First-principles data

CoGaGe in Pnma by MACE-MPA-0 (machine-learned potential) -> bulk modulus B 116 GPa
MnZnF4 in P-1 by GGA-PBEsol (remark: not the ground state; doubtful) -> hole effective mass (harmonic mean over directions) 3.787 m₀
Pd4CuAu in C2/m by r²SCAN -> D_calc 12.74 g cm⁻³, mean distance to the closest neighbouring atom 2.706 Å, a-axis lattice constant 8.751 Å, cell parameter along the b axis 3.938 Å, lattice constant c 5.496 Å, interaxial angle β in the conventional cell 109.3 °
CuTlS2 in P-4m2 by BEEF-vdW -> bulk modulus B 51 GPa